First-principles data

When hexagonal GeSb4Te7 is calculated with r²SCAN, the computed gap between the highest occupied and lowest unoccupied levels is 0.108 eV.
We ran r2SCAN+D3(BJ) on a neutral Mo vacancy (next to 4 S and 2 Se) in Mo2SSe3 (Imm2) (24-atom cell) (remark: doubtful: the moment doesn't fit the electron count, so bands are partly filled on this k-mesh) and found that its computed gap between the highest occupied and lowest unoccupied levels is 0.000 eV.
We ran PBE+D3(BJ) on Nb substituting for W (next to 6 S) in WSSe (P-6m2) (1 in 8) and found that its computed gap between the highest occupied and lowest unoccupied levels is 0.000 eV.
When a neutral missing O atom in Ca3GeO (No. 74) (30-site supercell) is calculated with DFT-LDA, the computed gap between the highest occupied and lowest unoccupied levels is 0.148 eV.
We ran GGA-PBE on a neutral missing Ge atom (next to 1 Ge and 3 Sn) in ordered Sn0.3Ge0.3Si0.4 (No. 8) (30-site supercell) and found that its computed gap between the highest occupied and lowest unoccupied levels is 0.000 eV.
When substitutional Sb in t-Se (1 out of 27) is calculated with PBE+D3(BJ), the computed gap between the highest occupied and lowest unoccupied levels is 0.000 eV.
When Cl substituting for Te (site 3 of 4) in MoTe4Br (P-1) (1 in 16) is calculated with HSE06@PBE, the computed gap between the highest occupied and lowest unoccupied levels is 0.688 eV and the maximum local spin moment is 0.267 Bohr magnetons.
When Ge substituting for As (site 1 of 2) in ordered In0.5Al0.5As0.25Sb0.75 (No. 6) (1 out of 4) is calculated with DFT-LDA, the computed gap between the highest occupied and lowest unoccupied levels is 0.000 eV.
When P substituting for O (site 1 of 3) in SeO2 (No. 26) (1 out of 16) is calculated with HSE06@PBE, the computed gap between the highest occupied and lowest unoccupied levels is 1.514 eV, the total magnetization of the cell is 1 Bohr magnetons and the maximum local spin moment is 0.246 Bohr magnetons.
When a neutral F interstitial in Ge2BiSbTe5 (Cm) (36-atom cell) is calculated with DFT-LDA, the computed gap between the highest occupied and lowest unoccupied levels is 0.000 eV.
When a neutral Ge antisite on the Si site (site 1 of 2) in ordered Sn0.2Si0.3Ge0.5 (No. 8) (30-site supercell) is calculated with WC, the computed gap between the highest occupied and lowest unoccupied levels is 0.190 eV.
When Mg3Sb2 (No. 164) is calculated with PBEsol+D3(BJ)-ATM, the computed gap between the highest occupied and lowest unoccupied levels is 0.106 eV.
We ran GGA-PBEsol on K substituting for Ag in Cs2AgBiBr6 (Fm-3m) (1 in 4) and found that its computed gap between the highest occupied and lowest unoccupied levels is 1.163 eV.
When C substituting for Ge (site 1 of 6) in ordered Sn0.25Si0.25Ge0.5 (No. 156) (1 out of 18) is calculated with GGA-PBE, the computed gap between the highest occupied and lowest unoccupied levels is 0.000 eV.
We ran B3LYP on K4Ta2Sb2O11N (No. 99) (middle dopant pair) and found that its computed gap between the highest occupied and lowest unoccupied levels is 1.948 eV, its total magnetization of the cell is 2 Bohr magnetons and its maximum local spin moment is 1.323 Bohr magnetons.
We ran GGA-PBEsol on ordered Sc0.8Al0.2N (No. 166) and found that its computed gap between the highest occupied and lowest unoccupied levels is 0.065 eV.
We ran HSE06@PBE on a neutral missing O atom (next to 4 Ge) in ordered Sn0.5Ge0.5O (No. 129) (32-site supercell) and found that its computed gap between the highest occupied and lowest unoccupied levels is 0.716 eV.
We ran PBE+D3(BJ) on InAs and found that its computed gap between the highest occupied and lowest unoccupied levels is 0.000 eV.
When Br substituting for Te in β-SnTe (1 out of 16) is calculated with DFT-LDA, the computed gap between the highest occupied and lowest unoccupied levels is 0.000 eV.
We ran HSE on N substituting for O (6-fold site) in hexagonal La2O3 (P-3m1) (under +1.5% of biaxial strain in the (0001) plane, 1 in 18) and found that its computed gap between the highest occupied and lowest unoccupied levels is 2.070 eV, its total magnetization of the cell is 1 Bohr magnetons and its maximum local spin moment is 0.559 Bohr magnetons.
When ordered Sr2Hg0.5Cd0.5Ge (No. 166) is calculated with rSCAN, the computed gap between the highest occupied and lowest unoccupied levels is 0.000 eV.
When Sb substituting for S (next to 3 Hg and 1 Zn) in ordered Cd0.25Hg0.25Zn0.5S (No. 160) (1 out of 16) is calculated with GGA-PBEsol (remark: doubtful: the moment doesn't fit the electron count, so bands are partly filled on this k-mesh), the computed gap between the highest occupied and lowest unoccupied levels is 0.000 eV.
When GeSi5 (No. 12) is calculated with GFN1-xTB (tight binding), the computed gap between the highest occupied and lowest unoccupied levels is 0.157 eV.
We ran GGA-PBE on a neutral missing Si atom (site 8 of 9) in ordered Ge0.1Si0.9 (No. 8) (30-site supercell) and found that its computed gap between the highest occupied and lowest unoccupied levels is 0.000 eV.